Simulation summary

Zn3CdSTe3 in Pm, monoclinic, iodine-for-tellurium substitution (site 3 of 6), substitution level 1/12; AM05 (remark: doubtful: it includes the strain energy of another functional's geometry); ΔE_sub: 1.01 eV
MgNaRbO2(0 0 1) slab in C2/c, monoclinic, 4.6 Å slab; DFT-HSE06; electron affinity (EA): 1.41 eV
Ni3CaSb2(1 0 0) slab in C2/m, monoclinic, 21.3 Å slab; DFT-HSE06; work function Φ: 4.05 eV
AlLiK2H6 in Fm-3m, cubic, neutral hydrogen monovacancy, 40-atom host supercell; DFT (LDA); M_tot per cell: 1 μB; highest spin magnetic moment among all atomic sites: 0.075 μB
Nb4W5 in I4/mmm, (100) surface, 19.2 Å film; HISS; DOS within ~0.2 eV of E_F: 0.523 states/eV per atom
InAu2AgSb2 in P-4m2, tetragonal, neutral antimony monovacancy (site 2 of 2), 24-atom host supercell; DFT-HSE06; DOS within ~0.4 eV of E_F: 0.308 states/eV per atom
elemental silicon-III, neutral oxygen in an interstitial position, 32-atom host supercell; WC; theoretical gap between the highest occupied and lowest unoccupied levels: 0.000 eV
Cu4PtMg in F-43m, cubic, neutral copper-on-magnesium antisite, 24-atom host supercell; DFT-r2SCAN; DOS within ~0.4 eV of E_F: 0.344 states/eV per atom
Al3Zn4La2Si in P-4m2, tetragonal, neutral silicon-on-zinc antisite (site 2 of 3), 40-atom host supercell; DFT-PBEsol; DOS within ~0.4 eV of E_F: 0.282 states/eV per atom
Li6Nb2PO6 in P1, far pair; DFT-HSE06 (remark: doubtful); theoretical widest gap in the density of states around E_F: 1.151 eV
ZnPd2LaMg in I-4m2, tetragonal, neutral magnesium-on-zinc antisite, 25-atom host supercell; DFT-r2SCAN; DOS within ~0.4 eV of E_F: 0.472 states/eV per atom
Al4Co5Cr(1 0 1) slab in P4/mmm, tetragonal, 11.1 Å slab; DFT-r2SCAN (remark: doubtful: it includes the strain energy of another functional's geometry); surface energy γ: 2.94 J/m^2